crystal & case & functional & remark & result \\
\hline
NH3 adsorbed on bare GaSb(110) & coverage 0.63 per nm², intact & ωB97M-V//r²SCAN+rVV10 & the same calculation in r2SCAN+rVV10 missed its lab check & ΔE$_{ads}$ (negative means binding) -1.24 eV \\
initially bare Al(100), after adsorbing 9.4 O per nm² & removal of one surface atom as Al(g), 1.27 nm² cell & r²SCAN+rVV10 & not checked against measurements; a rebuilt layer, which a real surface needn't reach; an upper bound & E$_{removal}$ (easiest site found, any ligands from the surface) 4.92 eV \\
amorphous Si$_3$N$_4$ with one added Ir atom & charge +1, mean over cells & DFT (r2SCAN) & a learned potential made the glass; the guest binds to a flaw of the glass in some cells & Ir Bader charge, initial configuration of migration 0.10 e; net magnetic moment (spin) before the hop 0.5 μB; NN distance of Ir (initial state, IS, of the migration path) 2.03 Å; strain energy of the glass in the initial state of migration 2.46 eV \\
InP(110) slab with 6.1 HBr per nm² adsorbed on its originally bare surface & removal of one surface atom as InBr3(g), 1.47 nm² cell & HSE06//r²SCAN+rVV10 & not checked against measurements; a rebuilt layer, which a real surface needn't reach; an upper bound & E$_{removal}$ (easiest site found, any ligands from the surface) 1.10 eV \\